First-principles data

formula	case	method	remark	non-dissociative adsorption energy (negative if bound) [eV]
clean TiN(100) surface	dicarbonyl(cyclopentadienyl)(ethyl)ruthenium adsorbed on a full inhibitor layer of bis(dimethylamino)dimethylsilane (bound by SiMe2(NMe2)2 → SiC4H12N* + C2H6N*; 1.1 per nm²), less one molecule per cell,, surface cell area 1.78 nm²	optB88-vdW//r2SCAN+rVV10	not checked against measurements	-1.08
amorphous HfO2 with 6.7 OH per nm²	HfCl4 adsorbed on a full inhibitor layer of isopropanol (bound by iPrOH + OH* → C3H7O* + H2O; 5.0 per nm²), 1.19 nm² cell	optB88-vdW//r2SCAN+rVV10	not checked against measurements; one patch of a glass that a learned potential made	-0.61
bare tungsten(110)	tris(dimethylamino)silane adsorbed on a full inhibitor layer of butanethiol (bound by BuSH → C4H9S* + ½ H2; 6.1 per nm²), less one molecule per cell,, surface cell area 1.48 nm²	optB88-vdW//r2SCAN+rVV10	not checked against measurements; the reference layer relaxed to a lower form	-0.76
methylated amorphous SiO2 (a model of SiOCH), with 2.8 Si-CH3 and 1.4 OH per nm²	N2H4 adsorbed on a full inhibitor layer of acetic acid (bound by AcOH + OH* → C2H3O2* + H2O; 0.7 per nm²), 1.45 nm² cell	r2SCAN+rVV10	this method missed its lab check on layers' densities and losses; one patch of a glass that a learned potential made; the slab may have a lower form	-0.57
bare ruthenium(0001)	(cyclopentadienyl)tris(dimethylamido)hafnium adsorbed on a full inhibitor layer of benzotriazole (bound by benzotriazole → C6H5N3*; 1.9 per nm²), surface cell area 1.57 nm²	rev-vdW-DF2//r2SCAN+rVV10	not checked against measurements	-0.97